Calculated properties

formula	space group	system	functional	remark	substitution energy [eV]
KSrRhH6	No. 216	Ru_Rh, 1/8 substitution	hybrid DFT (HSE06)	doubtful: it includes the strain energy of another functional's geometry	2.02
In6AlP6As	R3m	Zn substituting for In (site 1 of 6), 1 in 18	PET-MAD-S 1.6+D3(BJ) (machine-learned potential)	-	0.37
Sc3ZrPd12	P4/mmm	Ti substituting for Sc (site 2 of 2), 1 in 6	r2SCAN+rVV10	-	0.75
Mg3Zn4Se7	R3m	Bi substituting for Se (site 7 of 7), 1 in 21	hybrid DFT (HSE06)	-	4.02
Hf6N2O	P-31m	Se substituting for N, 1 in 6	PET-OMat-S (machine-learned potential)	-	3.61
In4Ga4PSb7	No. 6	Ge_Ga (site 1 of 4), 1/8 substitution	DFT (r2SCAN)	doubtful	1.15
HfSn2Pt2S10	No. 156	Ga_Sn (site 1 of 2), 1/6 substitution	r2SCAN+rVV10+SOC	-	0.54
ScTaCr4	F-43m	Zr substituting for Sc, 1 in 4	r2SCAN+SOC	-	-0.40
Nb2AlC MAX phase	P63/mmc	Se substituting for C, 1 in 8	DFT (PBEsol)	-	3.62
fergusonite YNbO4	No. 15	Re_Y, 1/8 substitution	DFT (PBEsol)	-	10.27
Sr2Mg5In3	No. 21	Eu_Sr, 1/6 substitution	DFT (PBEsol)	-	0.02
CuAl7	P4/mmm	Au substituting for Cu, 1 in 4	PET-OMat-S (machine-learned potential)	-	-0.40
L12 Fe3Pt	-	vanadium at the platinum position, 1/8 substitution	BEEF-vdW	doubtful	0.63
Zr2NiGe2	No. 12	Cu_Ni, 1/6 substitution	hybrid DFT (HSE06)	doubtful: it includes the strain energy of another functional's geometry	0.81
Sc4PSe2S	No. 10	Te_S, 1/4 substitution	optB88-vdW	doubtful: it includes the strain energy of another functional's geometry	2.54
Sc3Co2Si3	Cmcm	Zn substituting for Si (next to 3 Co, 5 Sc and 1 Si), 1 in 18	DFT (PBEsol)	-	1.66
chalcopyrite AgInS2	No. 122	W_In, 1/8 substitution	DFT (r2SCAN)	-	2.70
Ca5In2	No. 15	Zn_In, 1/8 substitution	PET-OMat-S (machine-learned potential)	-	0.93
full-Heusler Co2FeSi	-	Ni_Si, 1/8 substitution	DFT (PBEsol)	-	0.96
ordered InTe0.25S0.75	No. 6	Bi_Te, 1/4 substitution	r2SCAN+SOC	doubtful: it includes the strain energy of another functional's geometry	1.68
BaIrO3	No. 15	As_O (site 5 of 5), 1/18 substitution	hybrid DFT (HSE06)	doubtful: it includes the strain energy of another functional's geometry	4.17
NbB2	No. 164	Se_B, 1/36 substitution	r2SCAN-L	doubtful: it includes the strain energy of another functional's geometry	7.64
Ti2Pt2Pd	No. 127	Ir_Pt, 1/12 substitution	DFT (PBEsol)	-	0.23
K3Na3Nb8P5O35	No. 155	F_O (site 6 of 7), 1/35 substitution	DFT (PBEsol)	-	0.73
anti-ReO3 Cu3N	-	Nb_Cu, 1/24 substitution	DFT (PBEsol)	doubtful	0.82
InGaS2Se	No. 8	As_S (next to 1 Ga and 2 In), 1/12 substitution	r2SCAN+SOC	doubtful: it includes the strain energy of another functional's geometry	1.56
Ca3Pd2	No. 148	La_Ca (14-fold site), 1/18 substitution	r2SCAN+SOC	doubtful: it includes the strain energy of another functional's geometry	-0.21
CoAl4	No. 139	Ga_Al (12-fold site), 1/36 substitution	optB86b-vdW	doubtful: it includes the strain energy of another functional's geometry	0.06
AlN	-	Cl_N, 1/36 substitution	DFT-LDA	doubtful: it includes the strain energy of another functional's geometry	7.88
TaRuNi4	No. 216	Co_Ru, 1/4 substitution	PET-OMat-S (machine-learned potential)	-	0.18
fluorite-type PtSn2	Fm-3m	Pd substituting for Sn, 1 in 16	hybrid DFT (HSE06)	doubtful: it includes the strain energy of another functional's geometry	-0.23
Ca6Mg2O	No. 225	N_O, 1/4 substitution	MACE-MPA-0 (machine-learned potential)	-	2.94